First-principles data

Task: estimate the PET-OMAD-S (machine-learned potential) result for cubic LaIn$_{3}$(111) in Pm$\bar{3}$m (8.1 Å film).
Answer: E$_{surf}$ 0.65 J m⁻²

Q: What does DFT (r2SCAN) give for cubic EuO(110) in Fm$\bar{3}$m (8.8 Å film) (remark: doubtful: it includes the strain energy of another functional's geometry)?
A: The E$_{surf}$ is 1.17 J m⁻².

Task: estimate the DFT (PBE) result for orthorhombic TaNbP$_{2}$(100) in Imm2 (8.3 Å film) (remark: doubtful: it includes the strain energy of another functional's geometry).
Answer: E$_{surf}$ 2.83 J m⁻²

Q: What does PBE+D3 give for tetragonal BeCdSn$_{2}$P$_{4}$(100) in I$\bar{4}$ (11.3 Å film) (remark: doubtful: it includes the strain energy of another functional's geometry)?
A: The E$_{surf}$ is 0.97 J m⁻².

Q: What does r2SCAN+SOC give for tetragonal GaAlN$_{2}$(110) in P4/mmm (4.1 Å film)?
A: The E$_{surf}$ is 1.26 J m⁻².

Task: estimate the optB88-vdW result for trigonal AgIn(11$\bar{2}$0) in P3m1 (8.2 Å film) (remark: doubtful: it includes the strain energy of another functional's geometry).
Answer: E$_{surf}$ 0.54 J m⁻²

Task: estimate the DFT (PBE) result for the (110) surface of stishovite (SiO$_{2}$) (6.0 Å film).
Answer: E$_{surf}$ 0.78 J m⁻²
As measured, SiO2 (phase not stated) has a mean surface energy of 0.2577 J/m² (powder, filler surface in air, sum of dispersion and polar components, gravimetric wetting measurement).

Task: estimate the MACE-MPA-0 (machine-learned potential) result for orthorhombic Fe$_{2}$CoNiB$_{2}$(110) in Fmm2 (5.4 Å film).
Answer: E$_{surf}$ 2.67 J m⁻²

Task: estimate the DFT (PBE) result for the (10-11) surface of NbCo6Ge6 in P6/mmm (3.7 Å film) (remark: doubtful: it includes the strain energy of another functional's geometry).
Answer: E$_{surf}$ 1.69 J m⁻²

Task: estimate the CHGNet 0.3.0 (machine-learned potential) result for orthorhombic CrAs(100) in Pnma (5.6 Å film) (remark: doubtful: the cells may differ in a second way, such as a distortion that only some of them made, so their differences needn't come from the stated change).
Answer: E$_{surf}$ 0.83 J m⁻²

Task: estimate the Stillinger-Weber (force field) result for the (11-20) surface of wurtzite CdSe in P63mc (10.8 Å film).
Answer: E$_{surf}$ 0.78 J m⁻²

Task: estimate the r2SCAN+D3(BJ)-ATM result for tetragonal ZrAgZnC$_{2}$(100) in I$\bar{4}$m2 (4.1 Å film).
Answer: E$_{surf}$ 1.08 J m⁻²